Crystal, Space group, Case, Theory, Remark, Ionization potential [eV]
ThO(CO3), #190, (10-10) surface plane, r²SCAN+rVV10, -, 6.0
NdBCSe, Cmce, (100) surface, r²SCAN+rVV10, 4f levels left out, 6.2
Hg2Ta2O7 (211), #227, -, r²SCAN+rVV10, -, 7.5
WB2O6 (001), #18, -, r²SCAN+U+rVV10, -, 8.4